First-principles data

1. ordered W$_{0.5}$Mo$_{0.5}$Se$_{2}$ in Pm: mBEEF (remark: doubtful: it includes the strain energy of another functional's geometry) energy relative to the P-6m2 order with 0% unlike pairs -2.601 meV/atom
2. Cs$_{2}$AgAuS$_{2}$ in P-6m2, P-6m2 order with 50% unlike pairs: MS1 (remark: doubtful: it includes the strain energy of another functional's geometry) energy relative to the P-6m2 order with 0% unlike pairs 4.086 meV/atom